Simulation summary

- GaNiV4C2 in P-6m2, no. 187: HSE06 single-crystal elastic constant C33 388.6 GPa, single-crystal elastic constant C44 102.2 GPa, polycrystalline Poisson's ratio ν (Hill average) 0.283, speed of sound (longitudinal, polycrystalline) 7.430 km/s, transverse sound velocity v_t of the polycrystalline aggregate 4.090 km/s, Debye temperature from elastic constants 609.1 K
- Pt5Fe4 in I4/mmm, no. 139: r2SCAN atomic volume 14 A^3/atom
- Al2AsSb in P-4m2, no. 115, +2.4% biaxial strain in the (001) plane, other dimensions held: PET-OMAD-S (machine-learned potential) strain energy 11.61 meV atom⁻¹, mean biaxial stress (tension positive) 2.827 GPa
- NiMo2Si2 in P4/mbm, no. 127: PBEsol DOS near E_F (about ±0.2 eV) 0.616 states/eV per atom, polycrystalline shear modulus in the Voigt-Reuss-Hill approximation 96.72 GPa, Hill-averaged Young's modulus 255.3 GPa, single-crystal elastic constant C11 342.6 GPa, single-crystal elastic constant C12 150.5 GPa, single-crystal elastic constant C13 210.6 GPa